Calculated properties

zincblende SiC, substitutional scandium impurity at the carbon site (Sc(C)), +3 charge state, Sc relaxes to an interstitial-like position next to the vacated site by r²SCAN + T-matrix (remark: not checked against measurements; the defect's scattering is probably a little low; a charged defect's resonance can depend on the cell's size; rough, as an atom is too loosely held to be harmonic) → lowest resonant phonon-scattering frequency, sharp or broad, from the scattering phase shifts 1.6 THz